{"formula": "ordered Mg₀.₅Zn₀.₅S", "sg": "Pna2₁", "case": "temperature: 900, bands: hse06, carriers: electrons, doping: 19", "xc": "AMSET without the carriers' screening of phonons (r²SCAN's bands fitted to HSE06's, with spin-orbit coupling)", "μ_e (AMSET, 900 K) [cm²/Vs]": 29, "electron drift mobility along the second-best axis at T = 900 K from AMSET [cm²/Vs]": 29, "relative contribution of polar optical phonons to electron scattering in the pure crystal at 900 K [%]": 95, "intrinsic electron–polar-phonon scattering rate at 900 K [per ps]": 212.8, "μ_n from AMSET at 900 K and 10¹⁹ electrons/cm³ [cm²/Vs]": 25, "AMSET n-type conductivity at 900 K for n = 10¹⁹ cm⁻³ [S/cm]": 40}